Task: estimate the DFT-PBEsol result for the (110) surface of tetrataenite (NiFe) (slab thickness = 3.5 Å).
Answer: mean distance to the nearest neighbour 2.402 Å, distance between the film's outermost nuclei 1.717 Å and shortest distance between two atoms 2.375 Å

Q: What does DFT-r2SCAN give for substitutional chromium on the vanadium site (Cr_V) in TiV2Si6 (C222) (1-in-8 replacement)?
A: The lattice constant a is 4.595 Å, the lattice constant b is 7.923 Å, the lattice constant c is 6.374 Å, the mean distance from the doped site to its 10 nearest neighbours is 2.576 Å and the change in volume per atom is -0.566 %.

Task: estimate the DFT-PBEsol result for a (001)-cut slab of TaRh (film thickness ca. 11 Å, {0001} surface in the underlying hexagonal setting, Ir substitution at the outermost Rh positions).
Answer: work function 4.59 eV

Task: estimate the HSE12s result for the (100) surface of MnNiCu2 (I4/mmm) (slab thickness = 5.3 Å).
Answer: theoretical band gap 0.00 eV

Q: What does DFT-r2SCAN give for substitutional boron on the carbon site (B_C) in ScMnFe2C (P4/mmm) (1-in-8 replacement)?
A: The density of states within about 0.4 eV of the Fermi level is 0.717 states/eV per atom, the spin polarisation near the Fermi level is -36.83 %, the net spin moment of the cell is 36.67 μB and the largest spin moment on one atom is 3.229 μB.

Q: What does mBJ give for substitutional silver on the zinc site (Ag_Zn) in ZnO (P3m1) (1-in-18 replacement)?
A: The net spin moment of the cell is 1 μB and the largest spin moment on one atom is 0.300 μB.

Task: estimate the PET-OMAD-S (machine-learned potential) result for Pb substituting for Mo in MoRu2Ni2 (I4mm) (1 in 5).
Answer: substitution energy 1.64 eV

Q: What does BEEF-vdW give for the (010) surface of PdIn2 (Fddd) (4.9 Å film)?
A: The density of states within about 0.2 eV of the Fermi level is 0.608 states/eV per atom.

Task: estimate the AM05 result for substitutional lutetium on the molybdenum site (Lu_Mo) in scheelite-type BaMoO4 (I41/a) (1-in-4 replacement).
Answer: net spin moment of the cell 3 μB and largest spin moment on one atom 0.546 μB

Q: What does rVV10 give for neutral antisite tantalum on the platinum sublattice (Ta_Pt) (site 1 of 2) in TaSnPt2Se8 (Pm) (periodic cell with 24 atoms)?
A: The density of states within about 0.4 eV of the Fermi level is 0.361 states/eV per atom.

Task: estimate the HSE06+D3 result for a two-dimensional crystal of Sb2AsS2 (C2/m) (2 layers thick).
Answer: mean distance to the nearest neighbour 2.439 Å, height between the outermost atoms 8.233 Å and mean spacing of the layers 5.408 Å

Task: estimate the r²SCAN+D3(BJ) result for substitutional chlorine on the tellurium site (Cl_Te) in ordered GaTe0.5Se0.5 (P-6m2) (1-in-8 replacement).
Answer: lattice constant a 3.914 Å, lattice constant c 16.43 Å, mean distance from the doped site to its 3 nearest neighbours 2.569 Å and change in volume per atom -0.717 %

Task: estimate the r²SCAN+rVV10 result for substitutional indium on the zinc site (In_Zn) (site 1 of 3) in Ca2PdZn4Si3 (P-4m2) (1-in-12 replacement).
Answer: density of states within about 0.4 eV of the Fermi level 0.284 states/eV per atom

Q: What does DFT (LDA) give for the (101) surface of Nb5In (P4/mmm) (9.6 Å film)?
A: The density of states within about 0.2 eV of the Fermi level is 0.862 states/eV per atom.

Q: What does DFT-r2SCAN give for the (110) surface of Mn2Fe3Co2 (C2/m) (slab thickness = 11.4 Å)?
A: The surface energy is 2.42 J/m2.

Experiment gives bulk HgS (phase not stated) a band gap of 2.0 eV (pigment vermilion).
Q: What does r²SCAN+D3(BJ) give for the (100) surface of HgS (P42/mnm) (slab thickness = 14.3 Å)?
A: The theoretical band gap is 0.64 eV.